Simulation summary

amorphous InGaZnO4, O vacancy holding one H (charge 0; as H on metal; the missing O was bonded to 1 Ga and 2 Zn; nearest metals Zn at 1.9 Å, Ga at 1.9 Å, Zn at 2.2 Å, Ga at 2.8 Å and Zn at 2.9 Å) | LAK on r2SCAN geometries (remark: not checked against measurements; a learned potential made the glass; the structure isn't a minimum in HSE06; this form is never the stable one in HSE06) | standard deviation of the whole ESR pattern from In, Ga and H hyperfine splittings 37.0 mT | standard deviation of the whole ESR pattern from In, Ga and H hyperfine splittings (without the nucleus that adds most) 8.7 mT | participation ratio of the spin (as a share of a cell of about 170 atoms) 0.045